Calculated properties

Calculations on [Sn(OH)6]2− in water (singlet state, octahedral geometry) with ωB97M-V/SMD//B3LYP-D4 with no outer waters yield a Sn–OH Wiberg bond index (min) of 0.49 and a largest Sn–hydroxide Wiberg bond order of 0.50. Calculations on aqueous [Sn(OH)3(H2O)3]⁺ (octahedral, singlet) with ωB97M-V/SMD//B3LYP-D4 with no outer waters yield a Sn–OH Wiberg bond index (min) of 0.64, a largest Sn–hydroxide Wiberg bond order of 0.66, a minimum tin–water Wiberg bond index of 0.30 and a greatest Sn–Ow Wiberg index among the water ligands of 0.31.